Crystal & Space group & Functional & Remark & Result \\
\hline
FeRu3Al4 & P4/mmm, no. 123 & SevenNet-0 (machine-learned potential) & - & G_Hill 67.30 GPa; VRH Young's modulus 176.8 GPa; C11 237.1 GPa; C12 139.0 GPa; C13 120.4 GPa; C33 199.7 GPa \\
Ba2Pt2SnSbGe4 & Amm2, no. 38 & DFT-PBEsol & - & G_Hill 39.16 GPa; VRH Young's modulus 101.3 GPa; highest Γ-point phonon frequency of the simulation cell 222.5 cm^-1; ΔH_mix relative to BaPtSnGe2 (I4mm) and BaPtSbGe2 (I4mm) 1.129 meV/atom; Voigt-Reuss-Hill Poisson ratio ν_VRH 0.294; polycrystalline P-wave velocity 3.938 km s⁻¹ \\
CdHg3STe3 & R3m & PET-MAD-S 1.6 (machine-learned potential) & - & G_Hill 12.82 GPa; VRH Young's modulus 34.89 GPa; C11 63.83 GPa; C12 33.11 GPa; C13 28.37 GPa; C33 69.41 GPa \\
ZrCuGaAl & Pmmm & PET-OMAD-S (machine-learned potential) & - & G_Hill 64.30 GPa; VRH Young's modulus 160.9 GPa; Voigt-Reuss-Hill Poisson ratio ν_VRH 0.251; polycrystalline P-wave velocity 5.410 km s⁻¹; polycrystalline shear wave velocity 3.120 km s⁻¹; elastic Debye temperature θD 411.0 K \\
Rh3Sb & I4/mmm, no. 139 & PET-OMat-S (machine-learned potential) & - & G_Hill 53.32 GPa; VRH Young's modulus 146.6 GPa; C11 231.4 GPa; C12 181.6 GPa; C13 168.1 GPa; C33 262.4 GPa \\
GaAl3As3Bi & R3m, no. 160 & PET-OMAD-S (machine-learned potential) & - & G_Hill 29.81 GPa; VRH Young's modulus 76.22 GPa; C11 103.5 GPa; C12 38.03 GPa; C13 31.80 GPa; C33 105.7 GPa \\
Ti4W5 & P-3m1 & EAM (force field) & - & G_Hill 100.8 GPa; VRH Young's modulus 262.6 GPa; C11 373.9 GPa; C12 156.1 GPa; C13 137.3 GPa; C33 388.5 GPa \\
AgNi2Sn & P4/mmm, no. 123 & PET-OMat-S (machine-learned potential) & - & G_Hill 42.06 GPa; VRH Young's modulus 114.0 GPa; C11 191.7 GPa; C12 81.00 GPa; C13 119.5 GPa; C33 155.2 GPa \\
Ag2Al2SO3 & Pc, no. 7 & MACE-MPA-0 (machine-learned potential) & - & G_Hill 24.24 GPa; VRH Young's modulus 65.48 GPa; highest Γ-point phonon frequency of the simulation cell 848.3 cm^-1; ΔH_mix relative to AgAlO2 (Pna21) and AgAlS2 (Pna21) -3.563 meV/atom; Voigt-Reuss-Hill Poisson ratio ν_VRH 0.351; polycrystalline P-wave velocity 4.665 km s⁻¹ \\
CsInBr3 & Imm2 & DFT-PBEsol & - & G_Hill 2.91 GPa; VRH Young's modulus 7.59 GPa; Voigt-Reuss-Hill Poisson ratio ν_VRH 0.303; polycrystalline P-wave velocity 1.660 km s⁻¹; polycrystalline shear wave velocity 0.882 km s⁻¹ \\
NbCr2C2N & Amm2, no. 38 & PET-OMat-S (machine-learned potential) & - & G_Hill 216.1 GPa; VRH Young's modulus 531.5 GPa; Voigt-Reuss-Hill Poisson ratio ν_VRH 0.230; polycrystalline P-wave velocity 9.359 km s⁻¹; polycrystalline shear wave velocity 5.544 km s⁻¹; elastic Debye temperature θD 871.0 K \\
ordered InI0.5Cl0.5 & C2/m, no. 12 & MACE-MPA-0 (machine-learned potential) & doubtful: it relaxed to a cell whose proportions differ from the given one's by over 8% & G_Hill 3.43 GPa; VRH Young's modulus 8.76 GPa; highest Γ-point phonon frequency of the simulation cell 211.1 cm^-1; Voigt-Reuss-Hill Poisson ratio ν_VRH 0.276; polycrystalline P-wave velocity 1.723 km s⁻¹; polycrystalline shear wave velocity 0.959 km s⁻¹ \\
LiSrSb & P4/nmm, no. 129 & DFT-PBEsol & - & G_Hill 25.19 GPa; VRH Young's modulus 61.22 GPa; C11 77.09 GPa; C12 14.20 GPa; C13 24.01 GPa \\
Hf2TiSe6 & C2/m, no. 12 & rVV10 & - & G_Hill 22.08 GPa; VRH Young's modulus 54.94 GPa; Voigt-Reuss-Hill Poisson ratio ν_VRH 0.244 \\
Fe2CoIr6 & P-31m & SevenNet-l3i5 (machine-learned potential) & - & G_Hill 111.8 GPa; VRH Young's modulus 288.6 GPa; highest Γ-point phonon frequency of the simulation cell 298.6 cm^-1; ΔH_mix relative to FeIr2 (P-3m1) and CoIr2 (P-3m1) 0.733 meV/atom; Voigt-Reuss-Hill Poisson ratio ν_VRH 0.290; polycrystalline P-wave velocity 4.571 km s⁻¹ \\
Ga3P2As & Imm2 & DFT-PBEsol & - & G_Hill 49.79 GPa; VRH Young's modulus 123.6 GPa; Voigt-Reuss-Hill Poisson ratio ν_VRH 0.241; theoretical Vickers hardness (Hv, empirical model) 7.518 GPa; polycrystalline P-wave velocity 5.646 km s⁻¹ \\
K2Li4BiAs & Pmm2, no. 25 & Hartree-Fock & - & G_Hill 10.51 GPa; VRH Young's modulus 26.11 GPa; highest Γ-point phonon frequency of the simulation cell 428.1 cm^-1; ΔH_mix relative to KLi2Bi (Pmmn) and KLi2As (Pmmn) 12.79 meV/atom; Voigt-Reuss-Hill Poisson ratio ν_VRH 0.242; polycrystalline P-wave velocity 3.306 km s⁻¹ \\
Br4ICl3 & Imm2 & PET-OMAD-S+D3(BJ) (machine-learned potential) & - & G_Hill 6.62 GPa; VRH Young's modulus 16.99 GPa; highest Γ-point phonon frequency of the simulation cell 279.0 cm^-1; ΔH_mix relative to BrCl (Cmcm) and BrI (Cmcm) -14.17 meV/atom; Voigt-Reuss-Hill Poisson ratio ν_VRH 0.283 \\
CdRhNiIn & F-43m, no. 216 & MACE-MPA-0 (machine-learned potential) & - & G_Hill 35.42 GPa; VRH Young's modulus 97.24 GPa; C11 142.4 GPa; C12 119.4 GPa; C44 71.71 GPa; Voigt-Reuss-Hill Poisson ratio ν_VRH 0.372 \\
ordered SrTe0.2S0.6Se0.2 & Cm, no. 8 & SevenNet-0 (machine-learned potential) & - & G_Hill 22.27 GPa; VRH Young's modulus 56.70 GPa; highest Γ-point phonon frequency of the simulation cell 206.5 cm^-1; ΔH_mix relative to Sr5S4Se (C2/m) and Sr5Te4Se (C2/m) 23.09 meV/atom; Voigt-Reuss-Hill Poisson ratio ν_VRH 0.273; polycrystalline P-wave velocity 4.213 km s⁻¹ \\
CuMgAs & P63mc & HSEsol & - & G_Hill 29.53 GPa; VRH Young's modulus 76.92 GPa; C11 162.2 GPa; C12 43.29 GPa; C13 27.85 GPa; C33 89.92 GPa \\
BaCu2P2 & P4/nmm & PET-OMat-S (machine-learned potential) & - & G_Hill 39.23 GPa; VRH Young's modulus 99.91 GPa; C11 118.3 GPa; C12 64.25 GPa; C13 52.39 GPa; C33 94.85 GPa \\
Al2SnSe & I-42d, no. 122 & DFT-PBEsol & - & G_Hill 24.05 GPa; VRH Young's modulus 62.28 GPa; C11 70.27 GPa; C12 42.67 GPa; C13 38.92 GPa; C33 74.02 GPa \\
InAl4P3As2 & Imm2 & GFN1-xTB (tight binding) & - & G_Hill 29.95 GPa; VRH Young's modulus 78.15 GPa; Voigt-Reuss-Hill Poisson ratio ν_VRH 0.305; theoretical Vickers hardness (Hv, empirical model) 4.522 GPa; polycrystalline P-wave velocity 5.544 km s⁻¹; polycrystalline shear wave velocity 2.938 km s⁻¹ \\
Na2SeS & P63mc & PET-OMat-S (machine-learned potential) & - & G_Hill 12.39 GPa; VRH Young's modulus 31.55 GPa; highest Γ-point phonon frequency of the simulation cell 337.1 cm^-1; ΔH_mix relative to NaSe (P63/mmc) and NaS (P63/mmc) 12.52 meV/atom; Voigt-Reuss-Hill Poisson ratio ν_VRH 0.274; polycrystalline P-wave velocity 3.851 km s⁻¹ \\
AgNiTe2 & R-3m, no. 166 & SevenNet-l3i5 (machine-learned potential) & - & G_Hill 8.30 GPa; VRH Young's modulus 23.90 GPa; C11 86.34 GPa; C12 53.86 GPa; C13 58.22 GPa; C33 85.14 GPa \\
TiVSi2 & Pmc21, no. 26 & PET-OMat-S (machine-learned potential) & - & G_Hill 91.91 GPa; VRH Young's modulus 230.6 GPa; Voigt-Reuss-Hill Poisson ratio ν_VRH 0.255; polycrystalline P-wave velocity 7.796 km s⁻¹; polycrystalline shear wave velocity 4.473 km s⁻¹; elastic Debye temperature θD 613.7 K \\
AuBiW2O8 & I-4, no. 82 & DFT-PBEsol & - & G_Hill 9.15 GPa; VRH Young's modulus 26.55 GPa; C11 130.9 GPa; C12 86.24 GPa; C13 68.93 GPa \\
TiIrAl5 & P4/mmm, no. 123 & HISS & - & G_Hill 76.39 GPa; VRH Young's modulus 192.6 GPa; C11 255.2 GPa; C12 64.18 GPa; C13 78.76 GPa; C33 254.2 GPa \\
InAsO3 & R3m, no. 160 & PET-MAD-S 1.6 (machine-learned potential) & - & G_Hill 24.83 GPa; VRH Young's modulus 68.25 GPa; C11 173.1 GPa; C12 114.9 GPa; C13 53.00 GPa; C33 96.86 GPa \\
MgRh3B & P63/mmc, no. 194 & PET-OMAD-S (machine-learned potential) & - & G_Hill 72.87 GPa; VRH Young's modulus 192.7 GPa; C11 312.8 GPa; C12 146.0 GPa; C13 120.3 GPa; C33 247.3 GPa \\
FeWB4 & Immm, no. 71 & PET-OMat-S (machine-learned potential) & - & G_Hill 147.2 GPa; VRH Young's modulus 375.4 GPa; Voigt-Reuss-Hill Poisson ratio ν_VRH 0.275; polycrystalline P-wave velocity 7.082 km s⁻¹; polycrystalline shear wave velocity 3.943 km s⁻¹; elastic Debye temperature θD 646.4 K \\